{"formula": "Rh2Ti2SbAs", "sg": "Pm, #6", "case": "As vacancy (V_As), site 1b at 0.62 0.5 0.37", "xc": "r²SCAN with HSE06 band edges", "remark": "further charges may be stable", "transition level above valence band (-2/-3) [eV]": 1.21, "transition level below conduction band (-2/-3) [eV]": 0.28}
{"formula": "TaO5P", "sg": "Pnma, #62", "case": "Ta vacancy (V_Ta)", "xc": "r²SCAN with HSE06 band edges", "remark": "further charges may be stable; By its imaginary polar vibration the perfect crystal would distort at 0 K, and these numbers are for the undistorted form", "transition level above valence band (+3/+2) [eV]": 0.75, "transition level below conduction band (+3/+2) [eV]": 3.81, "transition level above valence band (+2/0) [eV]": 1.32, "transition level below conduction band (+2/0) [eV]": 3.24, "transition level above valence band (0/-1) [eV]": 1.78, "transition level below conduction band (0/-1) [eV]": 2.78}
{"formula": "chalcopyrite CdSnP2", "sg": "I-42d", "case": "Li on Cd's site", "xc": "DD-RSH-CAM", "transition level above valence band (0/-1) [eV]": 0.03, "transition level below conduction band (0/-1) [eV]": 1.20}
{"formula": "Cu2SrO4", "sg": "I41/a, #88", "case": "Sr vacancy (V_Sr)", "xc": "HSE06", "transition level above valence band (0/-2) [eV]": 1.26, "transition level below conduction band (0/-2) [eV]": 1.05}
{"formula": "Tb2BaS4", "sg": "Pnma, #62", "case": "K replacing Ba (K_Ba)", "xc": "r²SCAN+rVV10 with HSE06 band edges", "remark": "further charges may be stable; 4f levels left out", "transition level above valence band (+1/-1) [eV]": 0.21, "transition level below conduction band (+1/-1) [eV]": 2.37}
{"formula": "Te4O9", "sg": "R-3, #148", "case": "O vacancy (V_O), site 18f at 0.02 0.17 0.26", "xc": "r²SCAN+rVV10 with HSE06 band edges", "remark": "further charges may be stable", "transition level above valence band (+2/0) [eV]": 1.59, "transition level below conduction band (+2/0) [eV]": 1.98}
{"formula": "zinc-blende Si0.5Ge0.5", "case": "complex formed by a Si vacancy and C replacing Si (V_Si–C_Si), an ordered alloy", "xc": "r²SCAN", "remark": "C_Si–v_Si(+2) can rearrange into a lower defect; C_Si–v_Si can rearrange into a lower defect; at or just beyond a band edge in HSE06", "transition level above valence band (+2/+1) [eV]": -0.27}
{"formula": "AlInO3", "sg": "P63/mmc, #194", "case": "native Al interstitial (Al_i)", "xc": "DD-RSH-CAM", "remark": "further charges may be stable", "transition level above valence band (+3/+2) [eV]": 3.79, "transition level below conduction band (+3/+2) [eV]": 1.76, "transition level above valence band (+2/+1) [eV]": 4.12, "transition level below conduction band (+2/+1) [eV]": 1.43, "transition level above valence band (+1/0) [eV]": 5.50, "transition level below conduction band (+1/0) [eV]": 0.04}
{"formula": "ZnIn2TeSe3", "sg": "P1", "case": "Mg on In's site, site 1a at 0.49 0.52 0.0", "xc": "r²SCAN+rVV10 with HSE06 band edges", "remark": "further charges may be stable", "transition level above valence band (0/-1) [eV]": 0.05, "transition level below conduction band (0/-1) [eV]": 1.61}
{"formula": "CdCu2GeTe2Se2", "sg": "Fmm2, #42", "case": "Sb replacing Ge (Sb_Ge)", "xc": "r²SCAN+rVV10 with HSE06 band edges", "transition level above valence band (+1/0) [eV]": 0.45, "transition level below conduction band (+1/0) [eV]": 0.16}
{"formula": "FeAs4", "sg": "C2221", "case": "N on As's site, site 8c at 0.22 0.48 0.7", "xc": "r²SCAN with HSE06 band edges", "transition level above valence band (+1/0) [eV]": 0.73, "transition level below conduction band (+1/0) [eV]": 0.77, "transition level above valence band (0/-1) [eV]": 1.07, "transition level below conduction band (0/-1) [eV]": 0.42}
{"formula": "BaGeSi3O9", "sg": "P-6c2, #188", "case": "H interstitial (H_i)", "xc": "HSE06", "transition level above valence band (+1/-1) [eV]": 4.36, "transition level below conduction band (+1/-1) [eV]": 1.64}
{"formula": "HfP2S6", "sg": "Fdd2, #43", "case": "F replacing S (F_S), site 16b at 0.01 0.27 0.33", "xc": "HSE06", "transition level above valence band (+1/-1) [eV]": 1.35, "transition level below conduction band (+1/-1) [eV]": 1.90}
{"formula": "Ba3IrC3N3", "sg": "P63/m, #176", "case": "C vacancy (V_C)", "xc": "r²SCAN with HSE06 band edges", "transition level above valence band (+1/0) [eV]": 0.11, "transition level below conduction band (+1/0) [eV]": 1.02, "transition level above valence band (0/-1) [eV]": 0.64, "transition level below conduction band (0/-1) [eV]": 0.49, "transition level above valence band (-1/-2) [eV]": 1.05, "transition level below conduction band (-1/-2) [eV]": 0.08}
{"formula": "monoclinic NbAlO4", "sg": "C2/m, #12", "case": "Al on the Nb site (Al_Nb)", "xc": "r²SCAN with HSE06 band edges", "transition level above valence band (+2/+1) [eV]": 0.14, "transition level below conduction band (+2/+1) [eV]": 4.98, "transition level above valence band (+1/-1) [eV]": 1.69, "transition level below conduction band (+1/-1) [eV]": 3.43, "transition level above valence band (-1/-2) [eV]": 2.66, "transition level below conduction band (-1/-2) [eV]": 2.45}
{"formula": "TiBa2S4", "sg": "Pnma, #62", "case": "H interstitial (H_i)", "xc": "r²SCAN+rVV10 with HSE06 band edges", "transition level above valence band (+1/-1) [eV]": 1.96, "transition level below conduction band (+1/-1) [eV]": 1.00}